{"compound": "Ca3MnGe4As2", "space_group": "P-3m1", "method": "r2SCAN", "density [g/cm³]": 4.30, "energy above competing phases [meV/atom]": 78, "cohesive energy [eV/atom]": 3.75, "states at Fermi level [per eV per atom]": 0.28}
{"compound": "La3ScO6", "space_group": "R-3", "system": "(21-34) surface", "method": "r2SCAN", "ionization potential [eV]": 4.29}
{"compound": "Ge3Sb2Se3", "space_group": "Pm-3m", "method": "r2SCAN+D4", "formation energy [eV per atom]": 0.00}
{"compound": "Mg4Nb2O9", "space_group": "P-3c1", "method": "r2SCAN", "calculated band gap [eV]": 4.16}